Computed values

Within r2SCAN+rVV10, CsLuSe2 (R-3m) is found to have a nearest neighbours (Lu–Se) of 2.83 Å and a nearest neighbours (Cs–Se) of 3.54 Å.
CaNi9Si3 (C2/m) was studied in DFT (r2SCAN), where its nearest neighbours (Ni–Si) equals 2.31 Å and its nearest neighbours (Ca–Ni) equals 2.81 Å.
Within DFT (r2SCAN), Y2NiIr4Si3 (P-4m2) is found to have a nearest neighbours (Ir–Si) of 2.35 Å, a nearest neighbours (Ni–Ir) of 2.42 Å and a nearest neighbours (Y–Ir) of 3.09 Å.
Rb2PbF6 (P-3m1) was studied in DFT (r2SCAN), where its nearest neighbours (Pb–F) equals 2.08 Å and its nearest neighbours (Rb–F) equals 2.90 Å.